Relaxed structures from a DFT study of the reaction NH3(g) → NH2* + H* (dissociative adsorption; NH2 goes to the In atom and H to the P atom) at the two atoms of one dimer (bare In and bare P) on clean InP(001)-2×4 with mixed dimers

They can include metastable forms, forms that only their symmetry keeps from distorting, and reference structures, such as a clean host or a free molecule. Many lattices were held, and may come from another functional. Learned potentials proposed many of the starting structures, and made any amorphous part.

A slab (27 H, 50 In, 1 N and 50 P atoms), relaxed in r2SCAN+rVV10 with the first 56 atoms held:
128
Lattice="16.6476 0 0 0 16.6476 0 0 0 25" pbc="T T F"
H 0.994 0 6
H 3.168 0 6
H 7.33 0 6
H 9.317 0 6
H 11.492 0 6
H 15.654 0 6
H 3.168 4.162 6
H 5.155 4.162 6
H 7.33 4.162 6
H 11.492 4.162 6
H 13.479 4.162 6
H 15.654 4.162 6
H 0.994 8.324 6
H 3.168 8.324 6
H 7.33 8.324 6
H 9.317 8.324 6
H 11.492 8.324 6
H 15.654 8.324 6
H 3.168 12.486 6
H 5.155 12.486 6
H 7.33 12.486 6
H 11.492 12.486 6
H 13.479 12.486 6
H 15.654 12.486 6
P 2.081 0 6.929
P 6.243 0 6.929
P 10.405 0 6.929
P 14.567 0 6.929
P 2.081 4.162 6.929
P 6.243 4.162 6.929
P 10.405 4.162 6.929
P 14.567 4.162 6.929
P 2.081 8.324 6.929
P 6.243 8.324 6.929
P 10.405 8.324 6.929
P 14.567 8.324 6.929
P 2.081 12.486 6.929
P 6.243 12.486 6.929
P 10.405 12.486 6.929
P 14.567 12.486 6.929
In 2.081 2.081 8.4
In 6.243 2.081 8.4
In 10.405 2.081 8.4
In 14.567 2.081 8.4
In 2.081 6.243 8.4
In 6.243 6.243 8.4
In 10.405 6.243 8.4
In 14.567 6.243 8.4
In 2.081 10.405 8.4
In 6.243 10.405 8.4
In 10.405 10.405 8.4
In 14.567 10.405 8.4
In 2.081 14.567 8.4
In 6.243 14.567 8.4
In 10.405 14.567 8.4
In 14.567 14.567 8.4
P 4.173 2.067 9.847
P 12.514 2.067 9.846
P 8.342 6.205 9.834
P 4.173 10.395 9.846
P 12.515 10.393 9.846
P 8.343 14.522 9.835
P 0.023 2.114 9.926
P 8.344 2.149 9.869
P 0.024 6.209 9.943
P 4.172 6.249 9.857
P 12.516 6.257 9.857
P 0.023 10.436 9.927
P 8.344 10.467 9.874
P 0.024 14.531 9.945
P 4.174 14.569 9.862
P 12.515 14.577 9.862
In 8.377 16.641 11.24
In 4.228 0.005 11.303
In 12.639 0.011 11.308
In 4.21 4.147 11.324
In 12.508 4.151 11.315
In 4.223 8.332 11.3
In 8.376 8.313 11.259
In 12.64 8.337 11.306
In 4.218 12.468 11.332
In 12.502 12.471 11.323
In 0.051 0.009 11.418
In 8.411 4.207 11.397
In 0.048 8.332 11.424
In 8.413 12.524 11.4
In 0.091 4.151 11.5
In 0.09 12.472 11.498
P 6.305 8.249 12.715
P 10.498 8.255 12.663
P 6.319 16.577 12.717
P 10.489 16.583 12.662
P 6.311 4.217 12.829
P 6.319 12.522 12.846
P 2.182 0.054 12.93
P 14.559 4.11 12.939
P 10.462 4.222 12.875
P 2.181 8.371 12.928
P 14.56 12.423 12.944
P 10.455 12.525 12.892
P 14.627 0.056 12.99
P 2.207 4.112 13.002
P 14.623 8.369 12.989
P 2.207 12.424 13.003
In 13.537 6.247 13.948
In 3.248 6.268 13.948
In 3.22 14.586 13.938
In 13.57 14.571 13.939
In 3.433 2.056 14.119
In 13.348 2.076 14.121
In 3.44 10.363 14.125
In 13.34 10.381 14.131
In 6.465 2.033 14.165
In 10.31 2.01 14.156
In 6.479 10.33 14.182
In 10.292 10.307 14.174
In 6.082 6.277 14.449
In 10.702 6.317 14.442
In 6.038 14.586 14.449
In 10.749 14.624 14.439
In 8.385 15.781 15.474
In 8.385 7.361 15.68
P 8.391 1.678 15.827
P 8.388 9.946 15.846
N 8.4 7.001 18.05
H 7.585 6.488 18.369
H 9.226 6.5 18.361
H 8.396 7.916 18.49

A slab (27 H, 50 In, 1 N and 50 P atoms), relaxed in r2SCAN+rVV10 with the first 56 atoms held:
128
Lattice="16.6476 0 0 0 16.6476 0 0 0 25" pbc="T T F"
H 0.994 0 6
H 3.168 0 6
H 7.33 0 6
H 9.317 0 6
H 11.492 0 6
H 15.654 0 6
H 3.168 4.162 6
H 5.155 4.162 6
H 7.33 4.162 6
H 11.492 4.162 6
H 13.479 4.162 6
H 15.654 4.162 6
H 0.994 8.324 6
H 3.168 8.324 6
H 7.33 8.324 6
H 9.317 8.324 6
H 11.492 8.324 6
H 15.654 8.324 6
H 3.168 12.486 6
H 5.155 12.486 6
H 7.33 12.486 6
H 11.492 12.486 6
H 13.479 12.486 6
H 15.654 12.486 6
P 2.081 0 6.929
P 6.243 0 6.929
P 10.405 0 6.929
P 14.567 0 6.929
P 2.081 4.162 6.929
P 6.243 4.162 6.929
P 10.405 4.162 6.929
P 14.567 4.162 6.929
P 2.081 8.324 6.929
P 6.243 8.324 6.929
P 10.405 8.324 6.929
P 14.567 8.324 6.929
P 2.081 12.486 6.929
P 6.243 12.486 6.929
P 10.405 12.486 6.929
P 14.567 12.486 6.929
In 2.081 2.081 8.4
In 6.243 2.081 8.4
In 10.405 2.081 8.4
In 14.567 2.081 8.4
In 2.081 6.243 8.4
In 6.243 6.243 8.4
In 10.405 6.243 8.4
In 14.567 6.243 8.4
In 2.081 10.405 8.4
In 6.243 10.405 8.4
In 10.405 10.405 8.4
In 14.567 10.405 8.4
In 2.081 14.567 8.4
In 6.243 14.567 8.4
In 10.405 14.567 8.4
In 14.567 14.567 8.4
P 4.173 2.073 9.848
P 12.514 2.071 9.847
P 8.342 6.204 9.834
P 8.343 14.523 9.835
P 0.023 2.118 9.928
P 8.344 2.147 9.869
P 0.024 6.207 9.946
P 4.173 6.248 9.855
P 12.516 6.253 9.854
P 0.022 10.433 9.927
P 4.174 10.39 9.856
P 12.514 10.386 9.855
P 8.344 10.465 9.872
P 0.024 14.535 9.945
P 4.172 14.578 9.859
P 12.517 14.584 9.86
In 8.377 16.642 11.242
In 4.226 0.012 11.305
In 12.64 0.016 11.31
In 4.209 4.153 11.33
In 12.513 4.155 11.321
In 4.233 8.318 11.309
In 8.377 8.314 11.255
In 12.633 8.318 11.312
In 4.218 12.48 11.323
In 12.5 12.481 11.314
In 0.051 0.013 11.42
In 8.411 4.203 11.396
In 0.046 8.329 11.423
In 8.413 12.52 11.393
In 0.092 4.152 11.512
In 0.091 12.472 11.487
P 6.321 8.23 12.722
P 10.487 8.232 12.667
P 6.318 16.584 12.716
P 10.49 16.589 12.664
P 6.313 4.227 12.83
P 6.319 12.547 12.833
P 2.181 0.057 12.932
P 14.555 4.122 12.946
P 10.461 4.229 12.873
P 2.18 8.326 12.932
P 14.566 12.446 12.938
P 10.454 12.552 12.88
P 14.628 0.058 12.991
P 2.214 4.125 13.008
P 14.623 8.329 12.993
P 2.2 12.449 13
In 3.31 6.248 14.011
In 13.482 6.227 14.011
In 3.229 14.605 13.957
In 13.562 14.587 13.955
In 3.433 2.066 14.117
In 13.35 2.084 14.12
In 6.291 10.343 14.134
In 10.481 10.319 14.122
In 3.347 10.353 14.055
In 13.428 10.374 14.062
In 6.463 2.043 14.166
In 10.314 2.02 14.158
In 10.741 14.641 14.447
In 6.182 6.281 14.486
In 10.609 6.314 14.476
In 6.049 14.601 14.452
P 8.387 9.709 15.528
In 8.385 15.809 15.486
P 8.391 1.697 15.825
In 8.397 7.026 16.096
H 8.408 10.467 16.724
N 8.4 7.077 18.179
H 9.212 6.589 18.548
H 7.594 6.582 18.552

A slab (27 H, 50 In, 1 N and 50 P atoms), relaxed in r2SCAN+rVV10 with the first 56 atoms held:
128
Lattice="16.6476 0 0 0 16.6476 0 0 0 25" pbc="T T F"
H 0.994 0 6
H 3.168 0 6
H 7.33 0 6
H 9.317 0 6
H 11.492 0 6
H 15.654 0 6
H 3.168 4.162 6
H 5.155 4.162 6
H 7.33 4.162 6
H 11.492 4.162 6
H 13.479 4.162 6
H 15.654 4.162 6
H 0.994 8.324 6
H 3.168 8.324 6
H 7.33 8.324 6
H 9.317 8.324 6
H 11.492 8.324 6
H 15.654 8.324 6
H 3.168 12.486 6
H 5.155 12.486 6
H 7.33 12.486 6
H 11.492 12.486 6
H 13.479 12.486 6
H 15.654 12.486 6
P 2.081 0 6.929
P 6.243 0 6.929
P 10.405 0 6.929
P 14.567 0 6.929
P 2.081 4.162 6.929
P 6.243 4.162 6.929
P 10.405 4.162 6.929
P 14.567 4.162 6.929
P 2.081 8.324 6.929
P 6.243 8.324 6.929
P 10.405 8.324 6.929
P 14.567 8.324 6.929
P 2.081 12.486 6.929
P 6.243 12.486 6.929
P 10.405 12.486 6.929
P 14.567 12.486 6.929
In 2.081 2.081 8.4
In 6.243 2.081 8.4
In 10.405 2.081 8.4
In 14.567 2.081 8.4
In 2.081 6.243 8.4
In 6.243 6.243 8.4
In 10.405 6.243 8.4
In 14.567 6.243 8.4
In 2.081 10.405 8.4
In 6.243 10.405 8.4
In 10.405 10.405 8.4
In 14.567 10.405 8.4
In 2.081 14.567 8.4
In 6.243 14.567 8.4
In 10.405 14.567 8.4
In 14.567 14.567 8.4
P 12.513 2.072 9.843
P 8.343 6.202 9.836
P 12.513 10.388 9.844
P 8.342 14.524 9.835
P 0.025 2.111 9.925
P 4.172 2.07 9.851
P 8.345 2.152 9.873
P 0.025 6.209 9.946
P 4.171 6.251 9.863
P 12.516 6.254 9.857
P 0.025 10.438 9.926
P 4.172 10.392 9.85
P 8.345 10.468 9.873
P 0.025 14.53 9.944
P 4.174 14.568 9.861
P 12.516 14.58 9.859
In 8.379 16.642 11.242
In 4.227 0.004 11.303
In 12.641 0.016 11.299
In 4.21 4.149 11.332
In 12.505 4.155 11.32
In 4.22 8.333 11.311
In 8.38 8.315 11.252
In 12.639 8.328 11.307
In 4.215 12.467 11.335
In 12.508 12.471 11.312
In 0.049 0.006 11.417
In 8.418 4.209 11.404
In 0.05 8.336 11.421
In 8.412 12.526 11.398
In 0.086 4.146 11.495
In 0.096 12.473 11.499
P 6.314 8.244 12.72
P 10.497 8.251 12.669
P 6.318 16.569 12.717
P 10.494 16.584 12.658
P 6.315 4.209 12.835
P 6.318 12.526 12.844
P 2.18 0.054 12.929
P 14.551 4.095 12.917
P 10.465 4.224 12.888
P 14.564 12.432 12.937
P 10.462 12.536 12.876
P 14.626 0.053 12.985
P 2.198 4.115 13.021
P 2.177 8.372 12.952
P 14.616 8.383 12.967
P 2.208 12.42 13.01
In 3.217 14.587 13.94
In 13.566 14.573 13.937
In 3.271 6.267 13.95
In 3.441 2.048 14.127
In 13.349 2.068 14.119
In 13.707 6.241 14.078
In 3.457 10.368 14.148
In 13.358 10.393 14.116
In 6.477 2.022 14.165
In 10.308 2.006 14.155
In 6.507 10.336 14.171
In 10.327 10.324 14.161
In 10.875 6.305 14.439
In 10.749 14.626 14.433
In 6.096 6.263 14.47
In 6.032 14.585 14.458
H 16.32 6.127 15.078
In 8.489 7.416 15.468
In 8.386 15.766 15.474
N 15.489 6.183 15.664
P 8.394 1.66 15.824
P 8.419 9.963 15.829
H 15.57 7.018 16.235
H 15.488 5.372 16.275

A slab (27 H, 50 In, 1 N and 50 P atoms), relaxed in r2SCAN+rVV10 with the first 56 atoms held:
128
Lattice="16.6476 0 0 0 16.6476 0 0 0 25" pbc="T T F"
H 0.994 0 6
H 3.168 0 6
H 7.33 0 6
H 9.317 0 6
H 11.492 0 6
H 15.654 0 6
H 3.168 4.162 6
H 5.155 4.162 6
H 7.33 4.162 6
H 11.492 4.162 6
H 13.479 4.162 6
H 15.654 4.162 6
H 0.994 8.324 6
H 3.168 8.324 6
H 7.33 8.324 6
H 9.317 8.324 6
H 11.492 8.324 6
H 15.654 8.324 6
H 3.168 12.486 6
H 5.155 12.486 6
H 7.33 12.486 6
H 11.492 12.486 6
H 13.479 12.486 6
H 15.654 12.486 6
P 2.081 0 6.929
P 6.243 0 6.929
P 10.405 0 6.929
P 14.567 0 6.929
P 2.081 4.162 6.929
P 6.243 4.162 6.929
P 10.405 4.162 6.929
P 14.567 4.162 6.929
P 2.081 8.324 6.929
P 6.243 8.324 6.929
P 10.405 8.324 6.929
P 14.567 8.324 6.929
P 2.081 12.486 6.929
P 6.243 12.486 6.929
P 10.405 12.486 6.929
P 14.567 12.486 6.929
In 2.081 2.081 8.4
In 6.243 2.081 8.4
In 10.405 2.081 8.4
In 14.567 2.081 8.4
In 2.081 6.243 8.4
In 6.243 6.243 8.4
In 10.405 6.243 8.4
In 14.567 6.243 8.4
In 2.081 10.405 8.4
In 6.243 10.405 8.4
In 10.405 10.405 8.4
In 14.567 10.405 8.4
In 2.081 14.567 8.4
In 6.243 14.567 8.4
In 10.405 14.567 8.4
In 14.567 14.567 8.4
P 4.173 2.07 9.848
P 12.515 2.069 9.847
P 8.342 6.201 9.834
P 4.172 10.397 9.846
P 12.516 10.394 9.845
P 8.343 14.521 9.837
P 0.023 2.115 9.928
P 8.344 2.145 9.87
P 0.023 6.207 9.945
P 4.172 6.252 9.858
P 12.516 6.258 9.859
P 0.023 10.433 9.928
P 8.344 10.467 9.872
P 0.024 14.529 9.946
P 4.174 14.57 9.863
P 12.515 14.576 9.863
In 8.376 16.639 11.243
In 4.227 0.007 11.302
In 12.639 0.012 11.306
In 4.208 4.151 11.325
In 12.509 4.153 11.317
In 4.213 8.336 11.3
In 8.374 8.313 11.253
In 12.646 8.34 11.306
In 4.215 12.468 11.335
In 12.503 12.47 11.324
In 0.046 0.007 11.417
In 8.41 4.202 11.396
In 0.049 8.329 11.428
In 8.41 12.523 11.401
In 0.089 4.151 11.504
In 0.09 12.469 11.499
P 6.301 8.248 12.706
P 10.499 8.252 12.654
P 6.318 16.573 12.719
P 10.49 16.579 12.662
P 6.311 4.214 12.83
P 6.316 12.521 12.849
P 2.179 0.057 12.928
P 14.557 4.111 12.945
P 10.459 4.212 12.875
P 2.18 8.373 12.935
P 14.559 12.422 12.946
P 10.455 12.52 12.89
P 14.624 0.053 12.991
P 2.208 4.115 13.006
P 14.624 8.372 12.995
P 2.205 12.421 13.007
In 3.21 14.588 13.935
In 13.567 14.568 13.943
In 3.25 6.271 13.957
In 13.535 6.25 13.953
In 3.432 2.056 14.122
In 13.348 2.071 14.125
In 3.442 10.361 14.141
In 13.34 10.383 14.138
In 6.466 2.029 14.164
In 10.313 2.001 14.16
In 6.494 10.325 14.173
In 10.291 10.299 14.169
In 6.089 6.278 14.443
In 10.696 6.31 14.43
In 10.745 14.62 14.436
In 6.025 14.586 14.455
In 8.379 15.771 15.474
In 8.391 7.367 15.662
P 8.389 1.67 15.825
P 8.393 9.947 15.847
N 8.383 6.885 18.001
H 8.416 5.882 18.161
H 7.544 7.25 18.439
H 9.183 7.307 18.461

A slab (27 H, 50 In, 1 N and 50 P atoms), relaxed in r2SCAN+rVV10 with the first 56 atoms held:
128
Lattice="16.6476 0 0 0 16.6476 0 0 0 25" pbc="T T F"
H 0.994 0 6
H 3.168 0 6
H 7.33 0 6
H 9.317 0 6
H 11.492 0 6
H 15.654 0 6
H 3.168 4.162 6
H 5.155 4.162 6
H 7.33 4.162 6
H 11.492 4.162 6
H 13.479 4.162 6
H 15.654 4.162 6
H 0.994 8.324 6
H 3.168 8.324 6
H 7.33 8.324 6
H 9.317 8.324 6
H 11.492 8.324 6
H 15.654 8.324 6
H 3.168 12.486 6
H 5.155 12.486 6
H 7.33 12.486 6
H 11.492 12.486 6
H 13.479 12.486 6
H 15.654 12.486 6
P 2.081 0 6.929
P 6.243 0 6.929
P 10.405 0 6.929
P 14.567 0 6.929
P 2.081 4.162 6.929
P 6.243 4.162 6.929
P 10.405 4.162 6.929
P 14.567 4.162 6.929
P 2.081 8.324 6.929
P 6.243 8.324 6.929
P 10.405 8.324 6.929
P 14.567 8.324 6.929
P 2.081 12.486 6.929
P 6.243 12.486 6.929
P 10.405 12.486 6.929
P 14.567 12.486 6.929
In 2.081 2.081 8.4
In 6.243 2.081 8.4
In 10.405 2.081 8.4
In 14.567 2.081 8.4
In 2.081 6.243 8.4
In 6.243 6.243 8.4
In 10.405 6.243 8.4
In 14.567 6.243 8.4
In 2.081 10.405 8.4
In 6.243 10.405 8.4
In 10.405 10.405 8.4
In 14.567 10.405 8.4
In 2.081 14.567 8.4
In 6.243 14.567 8.4
In 10.405 14.567 8.4
In 14.567 14.567 8.4
P 4.174 2.073 9.85
P 12.515 2.067 9.845
P 8.342 6.204 9.835
P 4.171 10.395 9.849
P 12.515 10.39 9.847
P 8.342 14.522 9.835
P 0.024 2.115 9.926
P 8.343 2.147 9.871
P 0.024 6.206 9.944
P 4.173 6.257 9.866
P 12.515 6.251 9.854
P 0.024 10.437 9.927
P 8.343 10.47 9.872
P 0.024 14.533 9.943
P 4.172 14.568 9.866
P 12.515 14.578 9.855
In 8.375 16.638 11.242
In 4.227 0.009 11.302
In 12.639 0.009 11.301
In 12.507 4.149 11.313
In 4.217 4.152 11.332
In 4.221 8.342 11.315
In 8.386 8.318 11.251
In 12.626 8.329 11.302
In 4.207 12.463 11.34
In 12.491 12.475 11.318
In 0.045 0.01 11.417
In 8.41 4.206 11.397
In 0.059 8.329 11.419
In 8.418 12.525 11.402
In 0.095 4.15 11.5
In 0.091 12.476 11.496
P 6.319 8.261 12.724
P 10.493 8.254 12.664
P 6.316 16.575 12.72
P 10.491 16.577 12.656
P 6.318 4.222 12.844
P 6.316 12.54 12.844
P 2.177 0.063 12.927
P 14.562 4.098 12.938
P 10.46 4.201 12.874
P 14.547 12.44 12.923
P 10.458 12.516 12.881
P 14.623 0.054 12.987
P 2.209 4.108 13.007
P 2.178 8.395 12.951
P 14.616 8.362 12.963
P 2.195 12.412 13.022
In 13.565 6.239 13.936
In 3.226 6.273 13.938
In 3.205 14.59 13.924
In 13.555 14.578 13.942
In 3.442 2.052 14.135
In 13.344 2.066 14.129
In 6.482 2.029 14.165
In 10.31 1.992 14.161
In 10.505 10.308 14.207
In 3.498 10.372 14.178
In 6.609 10.359 14.15
In 13.483 10.39 14.221
In 10.748 6.289 14.425
In 10.73 14.609 14.42
In 6.046 6.282 14.471
In 6.014 14.596 14.469
H 15.939 11.199 15.442
In 8.417 7.457 15.484
In 8.38 15.764 15.476
H 15.871 9.567 15.585
N 15.353 10.426 15.75
P 8.395 1.658 15.828
P 8.496 9.992 15.824
H 15.19 10.521 16.747
